First-principles data

## 2H-S2Sn (P-3m1, trigonal), Cd_Sn, 1 in every 9 substituted
optB88-vdW results
calculated widest gap near the Fermi level: 1.086 eV
calculated gap between filled and empty levels: 0.000 eV
experiment: undoped S2Sn (CdI2 type, P-3m1): band gap = 2.22 eV (single crystal, 300 K, indirect, allowed transitions, optical absorption)

## ordered Ga0.2Al0.8N (I4/m, tetragonal)
r2SCAN results
lattice constant a: 6.449 Å
lattice constant c: 4.074 Å

## AsIn3P2 (100) surface (Pmn21, orthorhombic), 4.2 Å slab
PBEsol results
electron affinity: 3.66 eV

## CuIr2Sc3 (Cmmm, orthorhombic), neutral He_i, 24-atom supercell, elemental reference states
vdW-DF2 results
remark: doubtful: it includes the strain energy of another functional's geometry
defect formation energy: 2.83 eV

## HgS3Sn2 (110) surface (I4/mmm, tetragonal), 11.5 Å slab
HSE06 results
ionization energy: 4.63 eV

## GeSb4Zn3 (I-42m, tetragonal), neutral C_i, 32-atom supercell, elemental reference states
PET-OMAD-S (machine-learned potential) results
defect formation energy: 2.54 eV

## Al3CuTi4 (P4/mmm, tetragonal)
r2SCAN results
density of states within about 0.4 eV of the Fermi level: 0.826 states/eV per atom

## As2LaMg2, thin film exposing the (10-11) face, film thickness ~10 Å, plane indexed on the ordered lattice, P replacing the outermost As atoms
HISS results
work function: 4.44 eV

## GaIr2W, thin film exposing the (110) face, approx. thickness 10 Å, Sn instead of the outermost Ga
PBEsol results
density of states within about 0.2 eV of the Fermi level: 0.590 states/eV per atom

## TiSi (Cmcm)
HSE12s results
density of states within about 0.2 eV of the Fermi level: 0.276 states/eV per atom
mean Fermi velocity: 3.956 10⁵ m/s

## Cs2PbSn2Te4 (010) surface (C2/m, monoclinic), 4.4 Å slab
HSE06 results
electron affinity: 3.47 eV

## Fe2HfO6Pb (Amm2, orthorhombic), neutral V_O (next to 2 Fe and 1 Hf), 30 atoms per supercell
PBEsol results
remark: not the ground state
mean outward shift of the defect site's first shell of neighbours: 0.007 Å
largest shift of a host atom: 0.381 Å

## ordered In0.4Ga0.6As0.2Sb0.8 (Cm, monoclinic)
PBEsol results
calculated gap between filled and empty levels: 0.000 eV

## ordered Mg0.25Cd0.25Zn0.5S (I-42m, tetragonal)
PET-OMAD-S (machine-learned potential) results
energy of formation: -0.91 eV/atom

## B3C3Mo4Sc4 (P-1, triclinic)
LDA results
remark: doubtful: it includes the strain energy of another functional's geometry
energy of formation: -0.35 eV/atom

## C14 Be2Re
PBEsol+SOC results
remark: doubtful: it includes the strain energy of another functional's geometry
energy of formation: -0.36 eV/atom